| formula | symmetry | system | method | remark | result |
|---|---|---|---|---|---|
| trimolybdenum silicide (Mo3Si) | Pm-3n, cubic | atomic site-swapping disorder, S_LRO = 0.89, versus 1 for the ordered crystal and 0 for random site occupancy | DFT-PBEsol | - | DOS at E_F 0.52 states/(eV atom); ΔE per atom with respect to the ideal crystal 0.071 eV per atom |
| nickel monoaluminide (NiAl) | Pm-3m, cubic | freestanding 0.61 nm thick membrane with (110) surface orientation, made, 3 atomic planes, ordered array of 8.6 F adatoms per nm² on the upper surface | DFT (r2SCAN) | - | DOS(E_F) normalised by the number of atoms in the conductor 0.490 states/(eV atom) |
| ruthenium monosilicide (RuSi) | Pm-3m, cubic | random distribution of silicon vacancies, 12% of Si sites, equivalent to 6.1 per 100 total lattice sites | DFT-PBEsol | - | DOS at E_F 0.46 states/(eV atom) |
| ruthenium monoaluminide (RuAl) | Pm-3m, cubic | randomly located carbon interstitial defects (C_i), c = 11.8/100 per lattice site | LDA on PBEsol geometries | - | DOS at E_F 0.33 states/(eV atom) |
| Al3Nb | I4/mmm | randomly placed Al vacancies, D022 structure, 6.2 per 100 lattice sites, or 8% of the Al sites | DFT-PBEsol | - | DOS at E_F 0.49 states/(eV atom) |
| ruthenium metal (Ru) | P63/mmc, hexagonal | freestanding [10-10]-oriented nanowire, 0.94 nm in diameter,, 24 atoms per unit cell | RPBE on rescaled r²SCAN geometries | functionals differ widely on its moments | DOS at E_F 1.58 states/(eV atom) |
| platinum monosilicide (PtSi) | Pnma, orthorhombic | random substitution of platinum by silicon, 24% of Pt sites, equivalent to 12.0 per 100 total lattice sites | LDA on PBEsol geometries | the perfect host distorts too; the lattice partly rebuilt itself on relaxing; a cell changed shape, which a film might not allow; not fully relaxed | DOS at E_F 0.28 states/(eV atom) |
| AlMo3 | Pm-3n, cubic | freestanding [111]-oriented nanowire, 0.42 nm in diameter,, Al2Mo6 per period, 8 atoms in total | RPBE on rescaled r²SCAN geometries | partly reconstructed from the ideal cut; functionals differ widely on its moments; its moments gain little, and may vanish with more k-points | DOS at E_F 0.482 states/(eV atom) |